r²SCAN gives TiMnRuGa (F-43m) an elastic modulus c11 of 167 GPa, an elastic modulus c12 of 135 GPa and an elastic modulus c44 of 111 GPa.